Calculated properties

Mg2Pd3Sb [P-3m1]
functional: DFT (PBEsol)
bulk resistivity at room temperature: 18.2 micro-ohm cm

Mg2GaBiO6 [R3], -3% isotropic strain within the (10-10) plane
functional: GW (G₀W₀@HSE06)
computed energy gap: 3.66 eV

LiRbNa2Se2 [P4mm]
functional: PET-OMat-S+D3(BJ) (machine-learned potential)
remark: without LO-TO splitting
ω_max(Γ): 330 1/cm

InCuSb [F-43m]
functional: PET-OMat-S (machine-learned potential)
ΔHf: 0.03 eV/atom